Computed values

r2SCAN run on MgSb4Te7 in P-3m1 finished: energy of formation = -0.27 eV per atom
r²SCAN+rVV10 run on Sc9Te2 in Cmc21 finished: energy of formation = -0.52 eV per atom
r²SCAN+rVV10 run on anti-Th3P4-type La₄Bi₃ finished: energy of formation = -1.13 eV per atom
r2SCAN run on CsYSe₂ in R3̄m finished: energy of formation = -2.03 eV per atom
r2SCAN run on Ru₂₈B₁₂O in P3m1, without spin polarization finished: energy of formation = -0.11 eV per atom
r2SCAN run on Ba(AsF₆)(BF₄) in Pnma finished: energy of formation = -3.08 eV per atom
HSE06 run on Pb₁₅ZnTe₁₆ in Im3̄m finished: energy of formation = -0.44 eV per atom
r2SCAN run on La₂Ni₂In in Pbam finished: energy of formation = -0.45 eV per atom
r²SCAN+rVV10 run on ordered CuGa₀.₅Al₀.₅Te₂ in I4̄ finished: energy of formation = -0.36 eV per atom
r2SCAN run on Gd3AlO6 in Cmc21 finished: energy of formation = -3.65 eV per atom
r2SCAN run on Ta₆Nb₅Rh in Immm finished: energy of formation = -0.12 eV per atom
r2SCAN run on LaAgF₄ in P6̄ finished: energy of formation = -3.38 eV per atom
r2SCAN run on Ir₂Ge₃ in R3̄c finished: energy of formation = -0.24 eV per atom
r2SCAN run on PbZrF₆ in C2/m finished: energy of formation = -3.53 eV per atom
r²SCAN+rVV10 run on double perovskite Ca₂MgTeO₆ finished: energy of formation = -2.62 eV per atom
r2SCAN run on NaLi₆Au₅ in Immm finished: energy of formation = -0.47 eV per atom